{"compound": "MgGeSiO5", "space_group": "C2/c", "method": "DFT (r2SCAN)", "field gradient Vzz (Mg) [×10²¹ V/m²]": -3.50, "field gradient's asymmetry (Mg)": 0.43, "quadrupole coupling size (Mg) [MHz]": 16.8, "highest NQR line (Mg) [MHz]": 4.88, "field gradient Vzz (Ge) [×10²¹ V/m²]": -10.4, "field gradient's asymmetry (Ge)": 0.60}
{"compound": "Rb2ZrSeS2", "space_group": "Cmcm", "method": "r2SCAN+rVV10", "field gradient Vzz (Rb) [×10²¹ V/m²]": -3.20, "field gradient's asymmetry (Rb)": 0.95, "quadrupole coupling size (Rb) [MHz]": 10.3, "highest NQR line (Rb) [MHz]": 5.88, "field gradient Vzz (Zr) [×10²¹ V/m²]": 5.72, "field gradient's asymmetry (Zr)": 0.43}
{"compound": "RaCo(SO4)2", "space_group": "P-1", "method": "r2SCAN+U", "field gradient Vzz (Ra) [×10²¹ V/m²]": -32.4, "field gradient's asymmetry (Ra)": 0.47, "field gradient Vzz (Co) [×10²¹ V/m²]": 8.91, "field gradient's asymmetry (Co)": 0.61, "quadrupole coupling size (Co) [MHz]": 90.5, "highest NQR line (Co) [MHz]": 18.6}
{"compound": "PbCd2MnO6", "space_group": "P21/c", "method": "r2SCAN+U", "field gradient Vzz (Pb) [×10²¹ V/m²]": 7.96, "field gradient's asymmetry (Pb)": 0.50, "field gradient Vzz (Cd) [×10²¹ V/m²]": -7.10, "field gradient's asymmetry (Cd)": 0.34, "field gradient Vzz (Mn) [×10²¹ V/m²]": 1.13, "field gradient's asymmetry (Mn)": 0.05}
{"compound": "K3BiF8", "space_group": "C2/c", "method": "DFT (r2SCAN)", "field gradient Vzz (Bi) [×10²¹ V/m²]": 11.7, "field gradient's asymmetry (Bi)": 0.44, "quadrupole coupling size (Bi) [MHz]": 119, "highest NQR line (Bi) [MHz]": 19.6}
{"compound": "C18H26Lu2N2O20", "space_group": "P-1", "method": "r2SCAN+rVV10", "field gradient Vzz (N) [×10²¹ V/m²]": -8.43, "field gradient's asymmetry (N)": 0.21, "quadrupole coupling size (N) [MHz]": 4.16, "highest NQR line (N) [MHz]": 3.34, "field gradient Vzz (Lu) [×10²¹ V/m²]": 7.01, "field gradient's asymmetry (Lu)": 0.44}
{"compound": "Na10EuSn12", "space_group": "I-43m", "method": "DFT (r2SCAN)", "field gradient Vzz (Eu) [×10²¹ V/m²]": 0.00, "field gradient Vzz (Sn) [×10²¹ V/m²]": -9.76, "field gradient's asymmetry (Sn)": 0.65}
{"compound": "C29H29NO8S2", "space_group": "P1", "method": "r2SCAN+rVV10", "field gradient Vzz (N) [×10²¹ V/m²]": -11.6, "field gradient's asymmetry (N)": 0.07, "quadrupole coupling size (N) [MHz]": 5.72, "highest NQR line (N) [MHz]": 4.39}
{"compound": "Cu2AuPS4", "space_group": "I-42m", "method": "DFT (r2SCAN)", "field gradient Vzz (S) [×10²¹ V/m²]": 16.8, "field gradient's asymmetry (S)": 0.11, "quadrupole coupling size (S) [MHz]": 28.2, "highest NQR line (S) [MHz]": 14.1}
{"compound": "cubic Laves phase UIr2", "method": "DFT (r2SCAN)", "field gradient Vzz (U) [×10²¹ V/m²]": 0.00}
{"compound": "SnSbO4", "space_group": "I41md", "method": "DFT (r2SCAN)", "field gradient Vzz (Sn) [×10²¹ V/m²]": -5.54, "field gradient's asymmetry (Sn)": 0.77, "field gradient Vzz (Sb) [×10²¹ V/m²]": 6.20, "field gradient's asymmetry (Sb)": 0.02, "quadrupole coupling size (Sb) [MHz]": 81.3, "highest NQR line (Sb) [MHz]": 24.4}
{"compound": "Ag5MnTe6", "space_group": "C2/m", "method": "r2SCAN+rVV10", "field gradient Vzz (Mn) [×10²¹ V/m²]": -0.83, "field gradient's asymmetry (Mn)": 0.24, "quadrupole coupling size (Mn) [MHz]": 6.62, "highest NQR line (Mn) [MHz]": 1.96}